Computed values

## GeSiCSn (space group P3m1)
PBE results
remark: doubtful: it includes the strain energy of another functional's geometry
ΔEf: 0.42 eV atom⁻¹

## TaWN2 (space group P3m1)
PBE results
remark: doubtful: it includes the strain energy of another functional's geometry
ΔEf: -0.54 eV atom⁻¹

## CaMg4Hf (space group P-6m2)
PBE results
ΔEf: 0.13 eV atom⁻¹

## Ti3Cr2MoN6 (space group P-6)
PET-OMat-S (machine-learned potential) results
ΔEf: -0.87 eV atom⁻¹